DFT results

orthorhombic Zn2PtO4 [Cmmm, orthorhombic]
functional: DFT-PBEsol
bulk modulus: 125 GPa

tetragonal MgNa2SnTe4 [I-4, tetragonal]
functional: PET-OMat-S (machine-learned potential)
remark: doubtful: it relaxed to a cell whose proportions differ from the given one's by over 8%
bulk modulus: 20 GPa

orthorhombic ThSeF2 [Pmmn, orthorhombic], cell parameters taken from ThSF2
functional: DFT-PBEsol
bulk modulus: 154 GPa

rhombohedral Cu6Sn [R-3m, rhombohedral]
functional: DFT-HSE06
bulk modulus: 115 GPa

Tl2GeBr3Cl2I [Cm]
functional: PET-OMat-S (machine-learned potential)
bulk modulus: 9 GPa

monoclinic ordered CdHf0.5Zr0.5N2 [P2/m, monoclinic]
functional: DFT-HSE06
bulk modulus: 193 GPa

Ba2Zn2As2O [I4/mmm]
functional: MACE-MPA-0 (machine-learned potential)
bulk modulus: 33 GPa

rhombohedral Sn7Ge6Si [R3m, rhombohedral]
functional: PET-MAD-S 1.6 (machine-learned potential)
bulk modulus: 50 GPa

Sb2Se2S [R3m]
functional: vdW-DF-cx
bulk modulus: 44 GPa

MgTiGa2 [P4/mmm]
functional: DFT-r2SCAN
bulk modulus: 94 GPa

trigonal ordered Ge0.4Sn0.6S1.2Se0.8 [P3m1, trigonal]
functional: PET-OMat-S+D3(BJ) (machine-learned potential)
bulk modulus: 40 GPa

LaPbO2Br [I4mm]
functional: DFT-PBEsol
bulk modulus: 35 GPa